We ran r²SCAN+rVV10 on CaScTaIr2 (space group I-4m2) and found that its formation energy is -0.6 eV/atom.

When LaO4Ta (space group I4_1/a) is calculated with rMS-RPBEl (remark: doubtful: it includes the strain energy of another functional's geometry), the formation energy is -3.1 eV/atom.

When AuCu5 (space group Cmmm) is calculated with r²SCAN, the formation energy is 0.0 eV/atom.

We ran HSE on MgS2Se2Zn3 (space group Pm) (remark: doubtful: it includes the strain energy of another functional's geometry) and found that its formation energy is -1.0 eV/atom.

We ran GGA-PBEsol on Sc6NiGa5 (space group Cmmm) and found that its formation energy is -0.6 eV/atom.

We ran GGA-PBEsol on GeMoO8Y2 (space group I-4) and found that its formation energy is -2.7 eV/atom.

We ran r²SCAN on CaLa2RhS2O4 (space group P-1) and found that its formation energy is -2.4 eV/atom.

When Sr2CaIn2As4 (space group C2/m) is calculated with HSE, the formation energy is -0.9 eV/atom.

When C5OZr6 (space group C2/m) is calculated with TM (remark: doubtful: it includes the strain energy of another functional's geometry), the formation energy is -1.3 eV/atom.

We ran GGA-PBEsol on Mg5ZnSc3As6 (space group R3) and found that its formation energy is -0.7 eV/atom.

We ran BLYP on Al3Co2Cu (space group P4/mmm) (remark: doubtful: it includes the strain energy of another functional's geometry) and found that its formation energy is -0.4 eV/atom.

We ran HSE on V9W (space group P2_1/m) (remark: doubtful: it includes the strain energy of another functional's geometry) and found that its formation energy is 0.0 eV/atom.

We ran r²SCAN+rVV10 on AlSr (space group R-3m) and found that its formation energy is -0.2 eV/atom.

We ran BEEF-vdW on a 2D slab of CuF12V2 (space group P-1) (1 ML) (remark: doubtful: it includes the strain energy of another functional's geometry) and found that its formation energy is -2.5 eV/atom.

We ran r²SCAN on AuPtRhTi (space group I-4m2) and found that its formation energy is -0.6 eV/atom.

We ran HSE on Ag4Al2CdTe8Zn (space group C2) (remark: doubtful: it includes the strain energy of another functional's geometry) and found that its formation energy is -0.4 eV/atom.